clean α-Al2O3(1-102) surface, etch step CH3F(g) → CH3 (on 1 O) + F (on 1 Al) (CH3F breaking its C-F bond), simulation box with 1.22 nm² in-plane area; r²SCAN+rVV10 (remark: charges from the smooth valence density); sum of the Bader charges of the atoms from the gas phase at the TS: -0.20 e; Σq_Bader (gas-derived atoms, products adsorbed): -0.29 e
β-Si3N4(0001) with a mixed termination of 6.0 NH and 6.0 Cl per nm², etch step (*N)2(*NH)SiCl + H2O(g) → (*N)2SiCl(OH)···*NH2 (H2O adding across the Si-N back bond (to *NH)), simulation box with 1.50 nm² in-plane area; r²SCAN+rVV10 (remark: charges from the smooth valence density); sum of the Bader charges of the atoms from the gas phase at the TS: -0.16 e
NH2-terminated α-cristobalite SiO2(101) at 4.9 NH2 nm⁻², etch step (*O)3SiF + HF(g) → (*O)2SiF2 + *OH (HF breaking the Si-O back bond), simulation box with 1.63 nm² in-plane area; r²SCAN+rVV10 (remark: the surface is metastable, as it has a lower form; charges from the smooth valence density); sum of the Bader charges of the atoms from the gas phase at the TS: -0.11 e; Σq_Bader (gas-derived atoms, products adsorbed): -0.16 e